DFT results

Q: What does ωB97X-D3(BJ) give for the product complex of the gas-phase ligand exchange Nb(N(CH3)2)5 + Si2H6 → NbH(N(CH3)2)4 + CH3N(CH3)SiH2SiH3 (calculated as a singlet)?
A: The Nb-N distance (bond that the reaction breaks) is 2.57 Å, the Nb-N Mayer bond order (bond that the reaction breaks) is 0.22, the Si-H distance (bond that the reaction breaks) is 2.62 Å, the Si-H Mayer bond order (bond that the reaction breaks) is 0.00, the Nb-H distance (bond that the reaction forms) is 1.78 Å and the Nb-H Mayer bond order (bond that the reaction forms) is 0.81.

Task: estimate the ωB97X-D3(BJ) result for the reactant complex of the gas-phase ligand exchange Nb((CH3)3CN)(N(CH3)2)3 + Al(CH3)2Cl → Nb((CH3)3CN)(N(CH3)2)2Cl + Al(N(CH3)2)(CH3)2 (calculated as a singlet).
Answer: Nb-N distance (bond that the reaction breaks) 2.21 Å, Nb-N Mayer bond order (bond that the reaction breaks) 0.52, Al-Cl distance (bond that the reaction breaks) 2.24 Å, Al-Cl Mayer bond order (bond that the reaction breaks) 0.70, Nb-Cl distance (bond that the reaction forms) 2.86 Å and Nb-Cl Mayer bond order (bond that the reaction forms) 0.42

Task: estimate the B3LYP-D4/C-PCM result for the third transition state in the aqueous cleavage of the Nb-N bond of NbO(OH)2-NHNbO(OH)2 (a cluster model of the oxidised surface of a nitride of Nb) by HF2⁻ (3 further explicit waters, etchant at 1 mol/L, a path on which the metal first binds the new group; at this point: Nb-N breaks) (remark: the vibrations don't confirm a saddle).
Answer: Nb-N distance (bond to the leaving group) 3.409 Å and magnitude of the imaginary frequency 29 cm-1